migration of N atoms through the bulk rhodium lattice
functional: r²SCAN
remark: this method missed its lab check
migration barrier of the interstitial N: 1.24 eV

O-deficient, Al-doped monoclinic HfO2 (P21/c), 18.8% of cation sites holding Al and 4.69% of O sites empty for charge neutrality, stress-free, Hf26Al6O61 SQS supercell, one configuration
functional: r²SCAN+rVV10
average clamped static dielectric constant: 16.4
smallest eigenvalue of the static εr tensor at zero strain change: 14.5
median principal value of the static relative permittivity tensor, constant strain: 16.9
highest principal component of the static clamped-strain permittivity: 17.8

amorphous multicomponent oxide with In, Ga and Zn cations in a mole ratio of 1:4:1, O atom (bonded to 2 In and 1 Ga; 3.64 Å from the defect) at an O vacancy (charge 0; the missing O was bonded to 1 In and 1 Ga; nearest metals Ga at 1.6 Å, In at 1.7 Å, Ga at 2.8 Å, Zn at 3.0 Å and Ga at 3.7 Å)
functional: LAK on r²SCAN geometries
remark: such values missed their lab check; a learned potential made the glass
nuclear quadrupole coupling constant C_Q of ¹⁷O: 4.70 MHz

(110)-oriented silicon with hydrogen surface termination outside the reaction site, band of the bend of SiH bonded to Ge and two Si (mixed with the bend of SiH bonded to three Si; 2 modes per cell) at the reacting site after the step SiH2Cl2(g) → SiHCl2* + H* (at two bonded surface atoms (bare Ge and bare Ge)), 1.3 nm² surface cell
functional: rev-vdW-DF2
remark: not checked against measurements; the product may have lower forms
absolute IR intensity A per cell (E-field perpendicular to the surface): 2.3 km/mol

TiSi in #62, free-standing 0.45 nm diameter [010] nanowire, 4 atoms per unit cell, composition Ti2Si2, T = 300 K, transport along the wire axis
functional: r²SCAN
remark: not checked against measurements; a lower magnetic state may have been missed; magnetic here, unlike the bulk, perhaps spuriously
ballistic quantum conductance at ΔEF = -0.2 eV: 1.14 G₀
ballistic quantum conductance at ΔEF = -0.1 eV: 1.59 G₀
ballistic quantum conductance at ΔEF = +0.1 eV: 1.99 G₀
ballistic quantum conductance at ΔEF = +0.2 eV: 1.88 G₀

rutile TiO2 with 1 Al for Ti and 1 Ta for Ti in 8 formula units, lowest arrangement found, stress-free, space group Cm, the ideal rutile cell's axes a ≤ b, single domain at 0 K and fixed strain
functional: GGA-PBEsol
remark: the same calculation in r2SCAN+rVV10 missed its lab check; the cell is polar, so this may be a frozen ferroelectric's response; undoped rutile TiO2 comes out much too soft
relative permittivity εr in the b direction from the D–E chord between ±1 MV/cm: 123
b-axis induced polarization at E = 1 MV/cm (stiffer bias polarity): 10.69 μC/cm²
stored energy density at 1 MV/cm along the b axis for the stiffer field polarity: 5.22 J/cm³
field-induced polarization at 1 MV/cm along b in the softer sense: 10.95 μC/cm²
Wst (1 MV/cm, E ∥ b, softer sense): 5.49 J/cm³

Si + Y system (two neutral atoms in free space), lowest electronic state found, unrestricted calculation
functional: scalar-relativistic r²SCAN
number of excess majority-spin electrons at a distance of 0.5 Å: 3
number of excess majority-spin electrons at a distance of 0.6 Å: 1
number of excess majority-spin electrons at a distance of 0.7 Å: 1
number of excess majority-spin electrons at a distance of 0.8 Å: 3
number of excess majority-spin electrons at a distance of 0.9 Å: 3
number of excess majority-spin electrons at a distance of 1 Å: 1

polar orthorhombic (Pca21) ZrO2 with Lu on 12.5% of the cation sites and Nb on 12.5% of the cation sites, stress-free, one quasi-random Zr24Lu4Nb4O64 cell
functional: r²SCAN+rVV10
crystal density: 6.559 g/cm³
effective polar phonon wavenumber: 296 1/cm